r2SCAN+U predicts that MnHf4P6O24 (space group R-3) has an effective mass of electrons in the (001) plane of 28 m_0 and an electron effective mass along c of 9.8 m_0.
r2SCAN+U gives NaVO5As (space group P21/c) an electron effective mass along c of 1.3 m_0.